1. CoPd7Si2 in I4/mmm: DFT (PBEsol) net magnetic moment μ 0.25 μB/atom
2. CuMnO2 in P-1, #2, (001) plane strained biaxially by +2%, remaining dimensions unchanged: DFT (LDA) net magnetic moment μ 0.00 μB/atom
3. CrAlF6 in P4/mmm, P4/mmm order with 33% unlike pairs: hybrid DFT (HSE06) net magnetic moment μ 0.38 μB/atom
4. Fe13Ni in Amm2, #38, (100) plane strained biaxially by +1.5%, remaining dimensions unchanged: DFT (PBEsol) (remark: doubtful) net magnetic moment μ 0.11 μB/atom
5. infinite-layer CaFeO2 in P4/mmm, #123: DFT (LDA) net magnetic moment μ 0.75 μB/atom
6. Co4Au5 in I4/mmm, spins ferromagnetic: LDA (VWN) net magnetic moment μ 0.79 μB/atom
7. BaEu2Cu6Al3 in C2/m, #12: hybrid DFT (HSE06) net magnetic moment μ 1.25 μB/atom
8. VPtS3Se in Pm, #6: r²SCAN+rVV10 net magnetic moment μ 0.17 μB/atom
9. RbPrSe2 in R-3m, +0.8% biaxial strain in the (10-10) plane: hybrid DFT (HSE06) net magnetic moment μ 0.50 μB/atom
10. NiSbO2 in C2221, #20, ferromagnetic order: DFT (PBEsol) net magnetic moment μ 0.26 μB/atom
11. Sr8NbRuO12 in R-3, #148: DFT (PBEsol) net magnetic moment μ 0.05 μB/atom
12. TlCrIO6 in C2, #5, up-up-down magnetic order: hybrid DFT (HSE06) net magnetic moment μ 0.07 μB/atom
13. H2VO3 in C2/c, spins alternating (001) planes: rev-vdW-DF2 net magnetic moment μ 0.00 μB/atom
14. Hf3FeIr2 in P4/mmm, #123, -1.2% isotropic strain within the (001) plane: DFT (LDA) (remark: doubtful) net magnetic moment μ 0.14 μB/atom
15. trirutile Ta2VO6: r²SCANh (remark: not the ground state) net magnetic moment μ 0.33 μB/atom
16. MgFePdPt in Pmma, Pmma order with 100% unlike pairs: DFT (r2SCAN) net magnetic moment μ 0.93 μB/atom
17. Ir2Co5 in R-3m, #166, +2.25% isotropic strain within the (0001) plane: DFT (r2SCAN) net magnetic moment μ 1.53 μB/atom
18. PdCrO4 in Cmmm, spins up-up-down: DFT (LDA) net magnetic moment μ 0.07 μB/atom
19. Co3NiGa2 in P-3m1: DFT (r2SCAN) net magnetic moment μ 0.57 μB/atom
20. LaV2O6 in C2/m, #12, (010) plane strained biaxially by +3%, remaining dimensions unchanged: DFT (PBEsol) net magnetic moment μ 0.11 μB/atom
21. CrRh2Sn in I4/mmm, #139: hybrid DFT (HSE06) net magnetic moment μ 0.00 μB/atom
22. HfZrVTe6 in Cm, #8, AFM stacking of FM (001) layers: r²SCAN+D3(BJ) net magnetic moment μ 0.00 μB/atom
23. VW3S7Te in P3m1, #156: PBEsol+SOC net magnetic moment μ 0.06 μB/atom
24. cobalt (Co) in R-3m, #166: DFT (PBEsol) net magnetic moment μ 1.60 μB/atom; vs measured: Co (hcp, P63/mmc): saturation moment per atom 1.715 μB (0 K)